Sr2ZrSnO6 (I4/m), +1.5% biaxial strain in the (100) plane by HSE06@PBE → calculated lowest direct bandgap 5.838 eV
AlB5N4P2 (Cm), at 4 GPa by PBE0@PBE → calculated lowest direct bandgap 3.013 eV